Calculated properties

hydroxylated h-La$_{2}$O$_{3}$(0001) with 10.0 OH nm⁻², Zn atom (in C2H5Zn; bonded to C, and to 3 O of the surface) of the adsorbed product of the step O-H* + ZnEt2 → O-ZnEt* + C2H6, coverage 0.83 per nm² by r²SCAN ΔSCF on r²SCAN+rVV10 geometries (remark: not checked against measurements; one of several forms of this termination; the surface is metastable, as it has a lower form; the product may have lower forms) => initial-state part of the Zn 2p3/2 shift (relative to Zn bonded to 2 C in gaseous ZnEt2) -2.71 eV